Simulation summary

With r2SCAN, we obtain for C3Hf2N2NbZr2 (space group Imm2) (-1.5% biaxial strain in the (100) plane) a longest N bond length in the first coordination shell of 2.337 Å and an ε⊥ (normal to the (100) plane) of 0.860 %. Calculations on NbMo3N4 (space group P2/m) (-0.5% uniaxial strain along [001]) with r2SCAN yield a longest N bond length in the first coordination shell of 2.198 Å and a mean lateral strain ε_lat of 0.135 %. Calculations on CNNb2 (space group C2/m) (-4.5% biaxial strain in the (001) plane) with PBE yield a longest N bond length in the first coordination shell of 2.325 Å and an ε⊥ (normal to the (001) plane) of 3.381 %. With PBEsol, we obtain for Al2InN6Sc3 (space group C2/m) (-1.5% biaxial strain in the (001) plane) a longest N bond length in the first coordination shell of 2.334 Å and an ε⊥ (normal to the (001) plane) of 0.947 %. With PBE, we obtain for GeN4Si2 (space group P2_1/m) (-0.5% uniaxial strain along [001]) a longest N bond length in the first coordination shell of 1.865 Å and a mean lateral strain ε_lat of 0.142 %. With PBEsol, we obtain for GeN8Si2Sn3 (space group Pm) (-1.5% biaxial strain in the (010) plane) a longest N bond length in the first coordination shell of 2.027 Å and an ε⊥ (normal to the (010) plane) of 0.672 %. With r2SCAN, we obtain for AlGa2N3 (space group Immm) (-1% uniaxial strain along [001]) a longest N bond length in the first coordination shell of 2.107 Å and a mean lateral strain ε_lat of 0.206 %. Calculations on N2OTi2 (space group Cmc2_1) (-2% biaxial strain in the (100) plane) with r2SCAN yield a longest N bond length in the first coordination shell of 1.914 Å. Calculations on Hf2Ti2NbN5 (space group Cm) (+1% uniaxial strain along [001]) with PBEsol yield a longest N bond length in the first coordination shell of 2.309 Å and a mean lateral strain ε_lat of -0.208 %. Calculations on Hf2Mo3N8Ti3 (space group Pm) (at 5 GPa) with PBE yield a longest N bond length in the first coordination shell of 2.482 Å and a ΔV/V0 of -1.852 %. Calculations on Sc3Ga2AlN6 (space group Cm) (at 16 GPa) with r2SCAN yield a longest N bond length in the first coordination shell of 2.138 Å and a ΔV/V0 of -8.534 %. With PBE, we obtain for MoN6Ta2W3 (space group Amm2) (+4.5% uniaxial strain along [010]) a longest N bond length in the first coordination shell of 2.254 Å and a mean lateral strain ε_lat of -0.960 %. With PBE, we obtain for In2N3Y (space group Immm) (-0.8% biaxial strain in the (001) plane) a longest N bond length in the first coordination shell of 2.405 Å and an ε⊥ (normal to the (001) plane) of 0.466 %. Calculations on AlBN2 (space group Amm2) (at 1 GPa) with rev-vdW-DF2 yield a longest N bond length in the first coordination shell of 1.704 Å and a ΔV/V0 of -2.396 %. Calculations on N3Sc2Y (space group Cmcm) (-2.25% uniaxial strain along [010]) with PBE yield a longest N bond length in the first coordination shell of 2.363 Å and a mean lateral strain ε_lat of 0.924 %. With PBE, we obtain for Y6ScInN8 (space group P2/m) (+1% biaxial strain in the (001) plane) a longest N bond length in the first coordination shell of 2.472 Å and an ε⊥ (normal to the (001) plane) of -0.491 %. With PBEsol, we obtain for GeMg2N4Si (space group Pc) (+1.6% uniaxial strain along [100]) a longest N bond length in the first coordination shell of 2.121 Å and a mean lateral strain ε_lat of -0.333 %. With PBE, we obtain for Y2Sc3AlN6 (space group C2/m) (at 15 GPa) a longest N bond length in the first coordination shell of 2.356 Å and a ΔV/V0 of -6.843 %. With r2SCAN, we obtain for SiGe5N8 (space group Pm) (-1.5% biaxial strain in the (001) plane) a longest N bond length in the first coordination shell of 1.861 Å and an ε⊥ (normal to the (001) plane) of 1.156 %. Calculations on CCrFeN (space group P3m1) (-1.6% biaxial strain in the (0001) plane) with PBE (remark: doubtful) yield a longest N bond length in the first coordination shell of 2.257 Å and an ε⊥ (normal to the (0001) plane) of 2.644 %. Calculations on Ge2N4Si (space group Cc) (-3% uniaxial strain along [010]) with r2SCAN yield a longest N bond length in the first coordination shell of 1.873 Å. Calculations on Ge3N8Si2Sn (space group Pm) (+0.5% biaxial strain in the (001) plane) with PBE yield a longest N bond length in the first coordination shell of 2.023 Å and an ε⊥ (normal to the (001) plane) of -0.302 %. With PBEsol, we obtain for N5Sc3Y2 (space group C2/m) (+1.6% uniaxial strain along [100]) a longest N bond length in the first coordination shell of 2.407 Å and a mean lateral strain ε_lat of -0.303 %. With PBEsol, we obtain for ZrTi7N8 (space group P2/m) (+3.6% uniaxial strain along [001]) a longest N bond length in the first coordination shell of 2.227 Å and a mean lateral strain ε_lat of -0.894 %. Calculations on In2N5Sc2Y (space group Cm) (-2% biaxial strain in the (001) plane) with PBE yield a longest N bond length in the first coordination shell of 2.532 Å and an ε⊥ (normal to the (001) plane) of 1.648 %. Calculations on AlB3N4 (space group Imm2) (at 4 GPa) with PBE+D3(BJ) yield a longest N bond length in the first coordination shell of 1.562 Å and a ΔV/V0 of -9.030 %. Calculations on Ga2GeMgN4 (space group Pmm2) with PBEsol yield a longest N bond length in the first coordination shell of 2.094 Å. Calculations on In2N4ScY (space group Cm) (+2% biaxial strain in the (100) plane) with r2SCAN yield a longest N bond length in the first coordination shell of 2.426 Å and an ε⊥ (normal to the (100) plane) of -1.029 %. Calculations on GeN4SiZn2 (space group Pc) (-1.5% uniaxial strain along [001]) with PBE yield a longest N bond length in the first coordination shell of 2.072 Å and a mean lateral strain ε_lat of 0.409 %. With PBEsol, we obtain for InN5Sc4 (space group Immm) (-0.75% biaxial strain in the (100) plane) a longest N bond length in the first coordination shell of 2.317 Å and an ε⊥ (normal to the (100) plane) of 0.384 %. With PBEsol, we obtain for Cl4Fe3Ga3N4 (space group Imm2) (+1.6% biaxial strain in the (001) plane) a longest N bond length in the first coordination shell of 2.035 Å and an ε⊥ (normal to the (001) plane) of -1.854 %. Calculations on AlGa3N4 (space group Pmc2_1) (-1.5% uniaxial strain along [100]) with PBE yield a longest N bond length in the first coordination shell of 1.987 Å and a mean lateral strain ε_lat of 0.345 %.